Computed values

formula  space group  method  modulus of rigidity (G) [GPa]  modulus of elasticity in tension [GPa]
PdAg₂Au₂  C2/m  r²SCAN  35  96
K₂CaBr₄  Pbam  r²SCAN+rVV10  9  24
LuFe₂Co  R3̄m  r²SCAN  70  178
Cd4TeSe2S  I-42m  r²SCAN+rVV10  15  40
Ca₂Ag₂Hg  C2/m  GGA-PBEsol  16  44
hexagonal Pd₂Si  -  r²SCAN  54  147
La2NiGa10  I4/mmm  r²SCAN+rVV10  47  118
Ti₃CN₂  Immm  r²SCAN  208  502
Hf2BBi  P63/mmc  GGA-PBEsol  66  168
SbSeI  Pnma  r²SCAN+rVV10  11  28
EuIrIn2  Cmcm  r²SCAN  30  80
Ba4FeTaO8  Cmmm  r²SCAN  52  134
Ba₅As₂O₂  C2/m  r²SCAN+rVV10  19  48
MgTa₁₁Si₂₄  C2  r²SCAN  141  336
NbFeBe  Imma  r²SCAN  92  232
Cu₂Al₂Te₃S  C2  r²SCAN+rVV10  29  77
ZrTa₅C₆  C2/m  r²SCAN  223  543
Ca8Bi5Te  I-4  r²SCAN+rVV10  21  53
Rh₂Pt  Pnma  r²SCAN  135  350
Bi₇MoSb₂₄S₄₈  Cm  r²SCAN+rVV10  16  41
LiAcN  P4/nmm  r²SCAN  27  68
ZrMoO₄  P2/c  r²SCAN  69  187
Sc₂Rh₅Si  Pbam  r²SCAN  83  218
CsCuZrS3  Cmcm  r²SCAN+rVV10  31  77
LiMgPdSn-type VFeCoSi  -  r²SCAN  113  293
Mg₂Ir₅B₂As  P4/mbm  r²SCAN  96  253
DyIr₃B₂  P6/mmm  r²SCAN  136  348
Sr₆ScGa(BO₃)₆  R3̄  r²SCAN  53  134
KDyS2  R-3m  r²SCAN+rVV10  33  81
cubic antiperovskite Ba₃SbN  Pm3̄m  r²SCAN  29  71
Ti₁₅MnSi₁₆  Cm  r²SCAN  99  244
LiFe₆Ge₅  R3̄m  r²SCAN  73  181